Calculations on a random mixed crystal of Zn0.371Cd0.629Se (F-43m) with r2SCAN+rVV10 yield an alloy formation energy relative to the end members of 9.8 meV atom⁻¹, a symmetric Margules parameter W of 0.084 eV per shared site, a mass per unit volume of 5.56 g/cm3 and an excess volume relative to Vegard's law of -0.3 %.

Calculations on a random mixed crystal of Sn0.75Mo0.25O2 (P42/mnm) with r2SCAN+U yield an alloy formation energy relative to the end members of 10.4 meV atom⁻¹, a symmetric Margules parameter W of 0.166 eV per shared site, a net spin moment ms of 0.17 Bohr magnetons per atom, a mass per unit volume of 6.70 g/cm3 and an excess volume relative to Vegard's law of 0.2 %.

With DFT-r2SCAN, we obtain for a random mixed crystal of ZnSi0.625Sn0.375P2 (I-42d) an alloy formation energy relative to the end members of 16.3 meV atom⁻¹, a symmetric Margules parameter W of 0.279 eV per shared site, a mass per unit volume of 3.88 g/cm3 and an excess volume relative to Vegard's law of 0.0 %.

With DFT-r2SCAN, we obtain for a random mixed crystal of Y0.267Zr0.733Si (Cmcm) an alloy formation energy relative to the end members of 41.3 meV atom⁻¹, a symmetric Margules parameter W of 0.423 eV per shared site, a mass per unit volume of 5.30 g/cm3 and an excess volume relative to Vegard's law of -0.4 %.